According to r²SCAN, Ti3Ni4Ge4 (Immm) (at 9 GPa) has a cell volume per atom of 13 Å^3/atom.